Computed values

1. alpha-O (space group C2/m), -4.5% biaxial strain in the (100) plane: rVV10 longest O bond length in the first coordination shell 1.228 angstrom, perpendicular strain ε$_{⊥}$ along the (100) normal 4.338 %